{"compound": "Ta2Ru4ZnSi (tantalum ruthenium zinc silicide)", "space_group": "P4/mmm, no. 123", "method": "HSE", "calculated direct gap E_g^dir [eV]": 0.16}
{"compound": "copper vanadium telluride (Cu3VTe4)", "space_group": "I-4c2, no. 120", "method": "HSE", "calculated direct gap E_g^dir [eV]": 0.70}
{"compound": "Al4GeSiAs4", "space_group": "R3m, no. 160", "method": "HSE", "calculated direct gap E_g^dir [eV]": 1.93, "ρ [g/cc]": 3.72, "energy relative to competing phases [meV atom⁻¹]": 33}
{"compound": "LiBeP (lithium beryllium phosphide)", "space_group": "R3m, no. 160", "method": "r²SCAN+rVV10", "calculated direct gap E_g^dir [eV]": 2.67}